DFT results

At the r2SCAN level, a dilute Pt solute in Ti5Si3 in P63/mcm (remark: it replaces Si) shows a volume difference relative to the pure host of 3.5 Å³ per solute atom.